Q: What does r2SCAN give for Ba2Pd6BSb [R-3m]?
A: The reflectance (450 nm) is 40 %, the reflectance (550 nm) is 48 %, the reflectance (633 nm) is 52 % and the reflectance (650 nm) is 51 %.

Task: estimate the r2SCAN+U result for V$_{2}$MoO$_{6}$ [P4$_{2}$/mnm, no. 136].
Answer: reflectance (450 nm) 22 %, reflectance (550 nm) 16 %, reflectance (633 nm) 14 % and reflectance (650 nm) 15 %

Task: estimate the r2SCAN result for La$_{2}$Pt$_{3}$P [Fmmm, no. 69].
Answer: reflectance (450 nm) 45 %, reflectance (550 nm) 45 %, reflectance (633 nm) 53 % and reflectance (650 nm) 53 %

Task: estimate the r2SCAN result for CuAu8In2 [Immm].
Answer: reflectance (450 nm) 60 %, reflectance (550 nm) 65 %, reflectance (633 nm) 76 % and reflectance (650 nm) 78 %